Calculated properties

Compound & Symmetry & System & Method & Result \\
\hline
TiPtSe4 & P-3m1 & - & optB88-vdW & average DOS within approximately ±0.4 eV of the Fermi level 0.300 states/eV per atom; isotropic shear modulus μ (Hill approximation) 24.28 GPa; Hill Young's modulus EH 60.90 GPa; elastic modulus C11 126.3 GPa; elastic modulus C12 37.82 GPa; elastic modulus C13 21.41 GPa \\
ordered Hf0.5Zr0.5O2 & P-4m2 & neutral Hf vacancy, 24-atom supercell & SCAN & total spin magnetic moment of the cell 4 Bohr magnetons; maximum site-projected spin moment 0.666 Bohr magnetons \\
(010) GeSi2N4 surface & P21/m & 5.9 Å thin film & r2SCAN & conduction band minimum below the vacuum level 4.50 eV \\
(100) ordered Ga0.8Al0.2Sb surface & Imm2 & 6.6 Å thin film & MACE-MPA-0 (machine-learned potential) & surface energy σ 0.44 J/m^2 \\